Simulation summary

Task: estimate the HISS result for Ta at an interstitial site in corundum (aluminum oxide) (net spin 1 μB at charge 0 and 2 μB at charge -1, in a metastable form at charge 0) (remark: one charge is never the lowest (negative U); the spin is unsure).
Answer: ΔQ (0/-1) 6.18 amu^½ Å and maximum atomic displacement between charge states 0 and -1 0.84 Å

Task: estimate the ωB97M-V//ωB97X-D3(BJ) result for the gas-phase reaction VOCl3 + HN(CH3)2 → VO(N(CH3)2)Cl2 + HCl (remark: this method missed its lab check on activation energies).
Answer: 298 K activation enthalpy for the singlet channel measured from the separated-reactant asymptote 36.0 kJ mol⁻¹

Task: estimate the TASK on r²SCAN+rVV10 geometries result for a shorted capacitor of polar (Pca21) Hf0.5Zr0.5O2 (001) on Ti-ended TiN(111) and under Ir(111) (8 cation planes thick, ordered alloy, rock-salt TiN and fcc Ir strained to fit the film, abrupt single-domain model, polarization counted from cubic fluorite, polarized toward the top interface) (remark: the same calculation in HSE06 missed its lab check; the top electrode is strained by up to 6.9%).
Answer: n-type Schottky barrier with polarisation pointing away from the interface 1.44 eV, conduction-band offset from the electrode Fermi level (P toward the interface) 3.41 eV, p-type Schottky barrier with polarisation pointing away from the interface 3.95 eV and hole Schottky barrier height with polarization pointing toward the interface 1.98 eV

Task: estimate the r²SCAN+rVV10 result for one CO molecule in amorphous TiSi2O6 network (at one cell's bottleneck, in a ring of 2 Ti, 4 Si and 6 O atoms, centred 1.91 Å from the nearest atom of the undisturbed glass, closest contact O to O 2.55 Å) (remark: a learned potential made the glass).
Answer: hop length 6.0 Å, largest net atomic displacement in the glass network on barrier crossing 0.5 Å, diffusion barrier of that individual hop from its less stable site, with coarser settings 0.36 eV and activation energy for that single hop out of the deeper well (coarser computational settings) 1.21 eV

Q: What does r²SCAN+rVV10 give for a Hf atom (bonded to 4 F, and to 2 O of the surface) of intact adsorbed HfF4 on hydroxylated monoclinic ZrO2(-111), with 4.5 bridging OH per nm² (coverage 0.75 per nm²) (remark: a bond of the surface opens)?
A: The distance from Hf to its nearest bonded F neighbour is 1.92 Å, the longest Hf-F bond distance is 2.04 Å, the closest Hf–O contact distance to the surface is 2.14 Å, the Hf-O bond length to surface (max) is 2.17 Å and the height along the surface normal, measured from the adsorbate-free slab's topmost heavy atom is 1.2 Å.

Q: What does r²SCAN molecular dynamics give for the recoil ejection of SiH3 from the surface of initially bare Si(111), with adatoms and rest atoms (2×2), then modified (added H: 15.6 per nm²) (kick along the outward normal to the group SiH3 as a whole, which has 1 Si-Si bond to the surface and whose Si lies 0.73 Å below the highest atom, 1.54 nm² cell at 0 K) (remark: not checked against measurements)?
A: The estimated outward kinetic energy of the ejected SiH3 after a recoil of 3.928 eV is 0.02 eV and the estimated outward kinetic energy of the ejected SiH3 after a recoil of 4.48 eV is 0.84 eV.

Q: What does HSE06 give for the As–vacancy complex (As_{Si}–V_{Si}) in 4H-silicon carbide (on the hexagonal site of Si and the quasi-cubic site of Si, net spin 1 μB at charge -2 and 0 μB at charge -3, in a metastable form at charge -2)?
A: The transition level ε(3-/2-) measured from the VBM is 2.71 eV and the transition level ε(3-/2-) measured down from the CBM is 0.43 eV.

Task: estimate the r²SCAN+rVV10//rev-vdW-DF2 result for the reaction HCOOH* → HCO* + OH* on Mo(110) precovered with 2.3 (EtCp) per nm² (1.75 nm² cell) (remark: the same calculation in rev-vdW-DF2 missed its lab check on clean surfaces' barriers).
Answer: ETS − EIS, with the adsorbed reactant as initial state 0.22 eV and activation energy of the reverse reaction from the separately adsorbed products 1.63 eV

Q: What does r²SCAN molecular dynamics give for the recoil ejection of Si from the surface of bare NiSi(010), in the setting Pnma, whose b is the shortest axis (kick 25° from the outward normal at a random open azimuth to the Si atom, which has 4 Si-Ni and 1 Si-Si bonds to the surface and lies 0.01 Å below the highest atom, 1.13 nm² cell at 0 K) (remark: not checked against measurements)?
A: The estimated outward kinetic energy of the ejected Si atom after a recoil of 9.137 eV is 0.42 eV and the estimated outward kinetic energy of the ejected Si atom after a recoil of 9.856 eV is 1.11 eV.

Q: What does LAK on r²SCAN geometries give for an In atom (bonded to 6 O; to 5 O without the defect; 3.31 Å from the defect) at an O vacancy with one H 3.7 Å away (charge -1; as H on metal; the missing O was bonded to 4 Zn; the metals nearest to the vacant site are Zn at 1.3 Å, Zn at 1.7 Å, Zn at 1.7 Å, Zn at 2.8 Å and In at 3.3 Å) in a-In-Zn-O (cation ratio In:Zn = 1:3) (remark: such values missed their lab check, which had only other elements; a learned potential made the glass; it may ionize in a larger cell; metals trap two of the electrons, and in HSE06 such forms are almost never as stable as charge +1; includes a lasting rearrangement of the glass)?
A: The ¹¹⁵In C_Q is 137 MHz.

Task: estimate the r²SCAN+rVV10 on r²SCAN geometries result for cleavage along a (111) plane doped with Au at Ir sites in cubic iridium [Fm-3m, No. 225] (3.91 Au per nm² or 1 per 4 primitive cells of the plane, neutral cell, cut between atomic planes 2.22 Å apart) (remark: not checked against measurements).
Answer: change in rigid work of separation per Au atom relative to the pure crystal -1.18 eV, σ_max of the rigid traction–separation curve (estimated at the r²SCAN peak position) 38.4 GPa and estimated change in peak cohesive stress (σ_max − σ_max,pure)/σ_max,pure at the r2SCAN peak-traction opening -14.8 %

Q: What does r²SCAN+rVV10 give for the 8-formula-unit CaTiO3 perovskite supercell with 1 Pb substituted for Ca (stress-free) (remark: not checked against measurements; the perovskite cell's tilts and polarity may come from its cation order)?
A: The total energy relative to the perovskite end members (0.875 CaTiO3 + 0.125 PbTiO3) is 53.0 meV per formula unit.

Q: What does r2SCAN give for N on O's site with added H near the interface of amorphous Al2O3 on amorphous InGaZnO4 (2.5 Å into the amorphous InGaZnO4 from interface 1) (remark: one site in one model; includes a wider rearrangement of the stack; the passivant doesn't stay bonded at the defect; an unsure charge correction; not checked against measurements)?
A: The passivation reaction energy at the midgap Fermi level of amorphous InGaZnO4, chemical potential set by H2 molecules (negative if exothermic) is -1.42 eV.

Q: What does a collision-limit estimate on ωB97M-V//PBE0-D3(BJ) give for the gas-phase reaction Hf(NMe2)3(acac) → Hf(NMe2)2(acac) + NMe2 (acac: acetylacetonato) (remark: not checked against measurements)?
A: The upper-limit estimate of log10(k∞ / s⁻¹) at T = 200 °C is -14.0, the upper-limit estimate of log10(k∞ / s⁻¹) at T = 300 °C is -8.0 and the upper-limit estimate of log10(k∞ / s⁻¹) at T = 400 °C is -3.8.

Q: What does r²SCAN+rVV10 give for the reaction Cl* + H* → HCl(g) (recombinative desorption) at two bonded surface atoms (Ga-Cl and Sb-H) on otherwise bare GaSb(110) (1.58 nm² cell) (remark: not checked against measurements)?
A: The reaction energy with products at infinite separation is 1.14 eV, the ΔEr to the adsorbed product state, prior to desorption is 0.85 eV and the desorption energy E_des (gaseous product) is 0.29 eV.

Q: What does PBEsol ΔSCF on r²SCAN+rVV10 geometries give for an O atom (bonded to C, and to Al of the surface; one of 2 alike) of intact adsorbed CO2 on adsorbate-free Al(111) (coverage 0.91 per nm²) (remark: its lab check passed, but had no case like this; at best metastable, as a reacted form is lower)?
A: The O 1s binding energy (referenced to the Fermi level, calibrated to one measured line) is 531.25 eV.